{"formula": "hexagonal Ti3Co3SiGe2", "sg": "P-62c, #190", "xc": "MACE-MPA-0 (machine-learned potential)", "formation enthalpy [eV/atom]": -0.67}
{"formula": "TiCoPtAl", "sg": "P4mm", "case": "on the lattice of TiRuPtAl", "xc": "DFT-PBEsol", "average nearest-neighbor distance [angstrom]": 2.614, "avg. NN distance at the Co site (14 neighbors) [angstrom]": 2.798}
{"formula": "tetragonal GeSi2", "sg": "I-4m2, #119", "case": "-1% [001] uniaxial strain", "xc": "HSE06@PBE", "computed band gap Eg [eV]": 0.97}
{"formula": "hexagonal AuAlSe2", "sg": "P63/mmc, #194", "xc": "SevenNet-0 (machine-learned potential)", "min. optical phonon freq. at Γ (imag. as negative) [cm-1]": 17.76}
{"formula": "rhombohedral Zr2CN", "sg": "R-3m, #166", "case": "cell parameters taken from Ti2CN", "xc": "DFT-PBEsol", "average nearest-neighbor distance [angstrom]": 2.124, "avg. NN distance at the Zr site (6 neighbors) [angstrom]": 2.125}
{"formula": "hexagonal ordered InSe0.5S0.5", "sg": "P-6m2, #187", "case": "under biaxial strain of +1.5% in the (0001) plane", "xc": "r2SCAN+D4", "remark": "doubtful: it includes the strain energy of another functional's geometry", "E_strain [meV per atom]": 3.820}
{"formula": "trigonal LaLuO2S", "sg": "P3m1, #156", "case": "under biaxial strain of -1.5% in the (0001) plane", "xc": "PBE0@PBE", "computed band gap Eg [eV]": 4.78}
{"formula": "rhombohedral ordered In0.8Ga0.2P0.6As0.4", "sg": "R3m, #160", "case": "+2.4% equibiaxial strain in (0001), other strain components zero", "xc": "GFN1-xTB (tight binding)", "E_strain [meV per atom]": 12.31, "half-trace of the in-plane stress tensor (compression negative) [GPa]": 2.991}
{"formula": "monoclinic lutetium scandate (LuScO3)", "sg": "P2/m, #10", "xc": "DFT-PBE", "hole effective mass (harmonic mean over directions) [m0]": 0.819}
{"formula": "orthorhombic Al2NP", "sg": "Amm2, #38", "xc": "r2SCAN+D3(BJ)", "remark": "doubtful: the gap is so narrow that the bands may be crossed or inverted", "computed band gap Eg [eV]": 0.11}
{"formula": "cubic LaAg", "sg": "Pm-3m, #221", "expt.": "melting point 886 °C", "xc": "DFT-PBEsol", "electronic DOS in a window of about ±0.2 eV centered on the Fermi energy [states/eV per atom]": 1.054, "Fermi velocity averaged over the Fermi surface [10⁵ m/s]": 4.753, "melting temperature [K]": 1134}
{"formula": "orthorhombic SrFePt", "sg": "Imma, #74", "xc": "PET-OMat-S (machine-learned potential)", "K0 [GPa]": 89}